1. V_O with added N near the a-HfO2/a-InGa3Zn2O8 interface, 2.0 Å into the a-HfO2 from interface 1: TASK (remark: one site in one model; a metastable level in HSE06; the defect moves or rebonds away from this site; includes a wider rearrangement of the stack; the same calculation in HSE06 missed its lab check) transition level above valence band of amorphous InGa3Zn2O8 (+4/+3) 2.35 eV, transition level above valence band of amorphous InGa3Zn2O8 (+3/+2) 2.34 eV
2. C_O point defect close to the interface of amorphous Al2O3 on amorphous InGa3Zn2O8, 1.0 Å into the a-InGa3Zn2O8 from interface 1: HSE06 (remark: one site in one model; one charge is only metastable; the glass itself may hold the carrier; includes a wider rearrangement of the stack; this method missed its lab check) transition level above valence band of amorphous InGa3Zn2O8 (+2/+1) 2.89 eV, transition level above valence band of amorphous InGa3Zn2O8 (+1/0) 2.88 eV, transition level above valence band of amorphous InGa3Zn2O8 (0/-1) 3.60 eV, transition level above valence band of amorphous InGa3Zn2O8 (0/-2) 3.24 eV